First-principles data

ZrOTe [P4/nmm] was studied in r²SCAN+D3, where its crystallographic density Dx equals 6.56 g cm⁻³. Within r2SCAN meta-GGA, Rh₈Ir [I4/mmm] is found to have a crystallographic density Dx of 13.60 g cm⁻³, an E_compound − E_competing phases of 0 meV/atom, a cohesive energy Ec of 5.61 eV atom⁻¹ and an electronic density of states at the Fermi level N(EF) of 1.11 per eV per atom. Within r2SCAN meta-GGA, Mn₃Si₂Se₆ [P3̄1c] is found to have a crystallographic density Dx of 4.67 g cm⁻³, an E_compound − E_competing phases of 9 meV/atom and a cohesive energy Ec of 3.83 eV atom⁻¹. TaMoBeB [Amm2] was studied in r2SCAN meta-GGA, where its crystallographic density Dx equals 10.85 g cm⁻³, its E_compound − E_competing phases equals 14 meV/atom, its cohesive energy Ec equals 6.49 eV atom⁻¹ and its electronic density of states at the Fermi level N(EF) equals 0.13 per eV per atom.